r2SCAN run on TiWO5 (Pmn21), (100) surface, 3.8 Å film finished: mean distance to the nearest neighbour = 1.771 Å, distance between the film's outermost nuclei = 3.047 Å, shortest distance between two atoms = 1.715 Å
PBEsol run on SrCo2As2(101) slab (No. 139), 11.1-Å-thick slab finished: mean distance to the nearest neighbour = 2.428 Å, distance between the film's outermost nuclei = 10.08 Å, shortest distance between two atoms = 2.198 Å
PBE run on NiRu(101) slab (No. 123), 8.5-Å-thick slab finished: mean distance to the nearest neighbour = 2.499 Å, distance between the film's outermost nuclei = 6.370 Å, shortest distance between two atoms = 2.433 Å
PBEsol run on beta-NaFeO2-type zinc germanium dinitride(100) slab, 10.9-Å-thick slab finished: mean distance to the nearest neighbour = 1.851 Å, distance between the film's outermost nuclei = 9.341 Å, shortest distance between two atoms = 1.755 Å
PBEsol run on HfTaC2 (P4/mmm), (110) surface, 11.3 Å film finished: mean distance to the nearest neighbour = 2.191 Å, distance between the film's outermost nuclei = 9.096 Å, shortest distance between two atoms = 2.069 Å
PBEsol run on YCuTe2(11-20) slab (No. 156), 8.6-Å-thick slab finished: mean distance to the nearest neighbour = 2.636 Å, distance between the film's outermost nuclei = 6.957 Å, shortest distance between two atoms = 2.515 Å
PBE run on MgZnO2(11-20) slab (No. 160), 8.2-Å-thick slab finished: mean distance to the nearest neighbour = 1.941 Å, distance between the film's outermost nuclei = 6.585 Å, shortest distance between two atoms = 1.872 Å
PBE+D3(BJ) run on VSn2S2Se4 (No. 12), sheet, 2-layer slab (remark: doubtful: the cells may differ in a second way, such as a distortion that only some of them made, so their differences needn't come from the stated change) finished: mean distance to the nearest neighbour = 2.536 Å
PBE run on InAlN2 (P3m1), (11-20) surface, 5.0 Å film finished: mean distance to the nearest neighbour = 1.915 Å, distance between the film's outermost nuclei = 3.614 Å, shortest distance between two atoms = 1.816 Å
PBE run on In6Te2SSe3, sheet finished: mean distance to the nearest neighbour = 2.678 Å, height between the outermost atoms = 5.578 Å, lattice constant a = 7.192 Å, mean distance from Te to its 3 nearest neighbours = 2.859 Å, mean distance from S to its 3 nearest neighbours = 2.554 Å
PBEsol run on fluorite-type strontium difluoride(111) slab, 16.6-Å-thick slab finished: mean distance to the nearest neighbour = 2.485 Å, distance between the film's outermost nuclei = 14.95 Å, shortest distance between two atoms = 2.474 Å
PBEsol run on Au3Cu (Pm-3m), (111) surface, 4.6 Å film finished: mean distance to the nearest neighbour = 2.693 Å, distance between the film's outermost nuclei = 2.435 Å, shortest distance between two atoms = 2.693 Å
PBE+D3(BJ) run on 1T-hafnium(IV) sulfide (No. 164), sheet, 2-layer slab finished: mean distance to the nearest neighbour = 2.538 Å, height between the outermost atoms = 8.698 Å, mean spacing of the layers = 5.789 Å
PBE run on VPtNi(010) slab (No. 44), 5.5-Å-thick slab finished: mean distance to the nearest neighbour = 2.518 Å, distance between the film's outermost nuclei = 3.696 Å, shortest distance between two atoms = 2.493 Å
PBEsol run on Al4SiO8(001) slab (No. 12), 14.8-Å-thick slab finished: mean distance to the nearest neighbour = 1.776 Å, distance between the film's outermost nuclei = 14.14 Å, shortest distance between two atoms = 1.731 Å
PBE run on VNbN2(11-20) slab (No. 156), 6.2-Å-thick slab finished: mean distance to the nearest neighbour = 1.896 Å, distance between the film's outermost nuclei = 4.897 Å, shortest distance between two atoms = 1.793 Å
PBEsol run on AgCuSn, (001) film, ~13 Å thick, outermost Sn replaced by In finished: mean distance to the nearest neighbour = 2.687 Å, height between the outermost atoms = 11.21 Å, distance from a replaced site to the nearest atom of the rest of the film = 2.845 Å
PBE+D3(BJ) run on TiSnS3Se (No. 6), sheet, thickness 1 layer finished: mean distance to the nearest neighbour = 2.490 Å, height between the outermost atoms = 3.108 Å, lattice constant a = 3.498 Å, lattice constant b = 6.364 Å
PBEsol run on AuInTe2(11-20) slab (No. 156), 9.1-Å-thick slab finished: mean distance to the nearest neighbour = 2.727 Å, distance between the film's outermost nuclei = 7.931 Å, shortest distance between two atoms = 2.636 Å
r2SCAN run on RuPdGeSi (P21), (100) surface, 9.6 Å film finished: mean distance to the nearest neighbour = 2.462 Å, distance between the film's outermost nuclei = 8.298 Å, shortest distance between two atoms = 2.361 Å
r²SCAN+D3(BJ) run on AlSe (C2/m), sheet, 4 layers finished: mean distance to the nearest neighbour = 2.449 Å, height between the outermost atoms = 19.69 Å, mean spacing of the layers = 5.513 Å
PBE+D3(BJ) run on Sn2S3Se (No. 8), sheet, thickness 1 layer finished: mean distance to the nearest neighbour = 2.604 Å, height between the outermost atoms = 3.114 Å, lattice constant a = 3.700 Å, lattice constant b = 6.399 Å
PBEsol run on C40 TaSi2 (P6422), (0001) surface, 4.4 Å film finished: mean distance to the nearest neighbour = 2.561 Å, distance between the film's outermost nuclei = 2.398 Å, shortest distance between two atoms = 2.561 Å
r2SCAN run on YPtSb (F-43m), (110) surface, 6.9 Å film finished: mean distance to the nearest neighbour = 2.764 Å, distance between the film's outermost nuclei = 4.943 Å, shortest distance between two atoms = 2.688 Å
PBE run on ScRu, (110) film, ~9 Å thick, outermost Sc replaced by Hf finished: mean distance to the nearest neighbour = 2.718 Å, height between the outermost atoms = 6.716 Å, distance from a replaced site to the nearest atom of the rest of the film = 2.688 Å
r2SCAN run on NiIrSi2(100) slab (No. 31), 6.9-Å-thick slab finished: mean distance to the nearest neighbour = 2.285 Å, distance between the film's outermost nuclei = 5.036 Å, shortest distance between two atoms = 2.221 Å
PBE+D3(BJ) run on InSbSeTe2 (R3m), sheet, 3 layers finished: mean distance to the nearest neighbour = 2.924 Å, height between the outermost atoms = 26.03 Å, mean spacing of the layers = 9.623 Å
PBE run on TiCo2Be(110) slab (No. 225), 5.9-Å-thick slab finished: mean distance to the nearest neighbour = 2.354 Å, distance between the film's outermost nuclei = 4.075 Å, shortest distance between two atoms = 2.303 Å
PBEsol run on PtPdSe4(010) slab (No. 14), 5.8-Å-thick slab finished: mean distance to the nearest neighbour = 2.387 Å, distance between the film's outermost nuclei = 4.405 Å, shortest distance between two atoms = 2.345 Å
PBE run on SnCSi6(11-20) slab (No. 160), 3.8-Å-thick slab finished: mean distance to the nearest neighbour = 2.135 Å, distance between the film's outermost nuclei = 2.779 Å, shortest distance between two atoms = 1.850 Å
PBEsol run on α-quartz GeO2 (P3221), (0001) surface, 19.0 Å film finished: mean distance to the nearest neighbour = 1.749 Å, distance between the film's outermost nuclei = 16.44 Å, shortest distance between two atoms = 1.738 Å
PBE run on χ-WCo3(0001) slab, 8.2-Å-thick slab finished: mean distance to the nearest neighbour = 2.451 Å, distance between the film's outermost nuclei = 6.120 Å, shortest distance between two atoms = 2.443 Å